First-principles data

Crystal, Case, Method, Remark, Quadrupole coupling C_Q of ⁷¹Ga [MHz]
amorphous Ga2O3, "Ga atom (bonded to 4 O; 3.54 Å from the defect) at interstitial H (charge +1; as a hydroxyl; nearest metals Ga at 2.4 Å, Ga at 2.4 Å, Ga at 2.8 Å, Ga at 3.0 Å and Ga at 3.3 Å)", LAK on r2SCAN geometries, such values missed their lab check; a learned potential made the glass, -13.7
a-GaZnO (Ga:Zn = 5:1), "Ga atom (bonded to 4 O; 3.26 Å from the defect) at interstitial H (charge -1; as H on metal; nearest metals Zn at 1.7 Å, Ga at 1.7 Å, Zn at 2.5 Å, Ga at 2.9 Å and Ga at 3.1 Å)", HSE06 on r2SCAN geometries, such values missed their lab check; a learned potential made the glass; usually not the lowest form at this charge, 14.5